Ga_As defect near the interface between Al2O3 and As-terminated GaAs(001), 1.5 Å into the GaAs from interface 2, the lower As-terminated (001) face of GaAs against Al2O3, at a site bonded to 1 Al + 1 As + 2 Ga
functional: HISS
remark: one site in one model; includes a wider rearrangement of the stack; the same calculation in HSE06 missed its lab check
(0/-1) charge transition level above the VBM of GaAs: 0.83 eV